DFT results

1. AlN (aluminum nitride) [No. 186], cleavage along a (10-10) plane decorated with Ni interstitials, B4 structure, planar density of nickel atoms 1.62/nm², equivalent to 1 in 4 primitive cells of the plane, zero net cell charge, atomic layers 1.79 Å apart at the cleavage plane, each half ending in Al and N: r2SCAN (remark: not checked against measurements; may depend on the slab's thickness) relaxed ΔW_sep per Ni atom (bulk-to-surface E_seg, negative if embrittling) -3.20 eV, relative change in relaxed cleavage energy compared with the pristine crystal -17.1 %, Griffith work of fracture after relaxation (both fracture surfaces together) 4.01 J/m^2